| formula | space group | method | lowest optical phonon at the zone centre (negative if imaginary) [cm⁻¹] |
|---|---|---|---|
| PdAu2Zn2 | R-3m | DFT (PBEsol) | 96.83 |
| LaPt4Zn2Al | R-3m | PET-MAD-S 1.6 (machine-learned potential) | 60.85 |
| Ti5Ir6Zn | Immm | DFT (PBEsol) | 35.36 |
| HfSeH2 | R-3m | MACE-MPA-0+D3(BJ) (machine-learned potential) | 49.46 |
| YAgSSe | R-3m | DFT (PBEsol) | 50.75 |
| SrAl2Ge2O8 | P-3 | DFT (PBEsol) | 84.01 |
| Co2Pd3Ni | P3m1 | EAM (force field) | 50.06 |
| SrCoGe2O6 | C2/c | PET-OMat-S (machine-learned potential) | 72.30 |
| Hg2Zn3Se2Te3 | R3m | PET-OMAD-S (machine-learned potential) | 19.25 |
| In4GaAs4Sb | Cm | DFT (PBEsol) | 37.24 |
| TaNb4 | I4/m | DFT (PBEsol) | 123.6 |
| Ca3Mg2In2 | Immm | BLYP | 38.40 |
| NaCrF6 | Fm-3m | SevenNet-l3i5 (machine-learned potential) | -38.17 |
| Ta6Al7 | R-3m | EAM (force field) | 52.60 |
| BaLaPd2Sb2 | P-3m1 | DFT (PBEsol) | 34.24 |
| Sr2HfBiO6 | P21/c | MACE-MPA-0 (machine-learned potential) | 68.34 |
| Nb4Rh | R-3m | PET-OMat-S (machine-learned potential) | 134.2 |
| CuAl5 | Pmmm | MACE-MPA-0 (machine-learned potential) | 83.94 |
| NiCu2Al | I-4m2 | DFT (PBEsol) | 170.1 |
| ScInSe2 | R-3m | DFT (PBEsol) | 55.25 |
| ZrTi3C2S2 | P3m1 | DFT (PBEsol) | 137.8 |
| Au2SnBi | P-6m2 | PET-OMAD-S (machine-learned potential) | 55.12 |
| CdIn4P4Se | R3m | DFT (PBEsol) | 31.70 |
| MoReS3Te | Pmn21 | rVV10 | 22.52 |
| ZrNbSe4 | P2/m | rVV10 | 83.06 |
| CaZnTeO5 | C2/c | MACE-MPA-0 (machine-learned potential) | 31.68 |
| BaMg5Pt2 | Immm | PET-OMat-S (machine-learned potential) | 61.59 |
| MgCuSb | P63mc | DFT (PBEsol) | 72.28 |
| Ag2Cu7 | C2/m | MACE-MPA-0 (machine-learned potential) | 68.03 |
| Y5GaAl4 | P4/mmm | MACE-MPA-0 (machine-learned potential) | 60.86 |
| Ni2CuGe4 | R-3m | SevenNet-0 (machine-learned potential) | 50.39 |
| Ti3Nb3Ge2Si | P-62m | PET-OMAD-S (machine-learned potential) | 137.6 |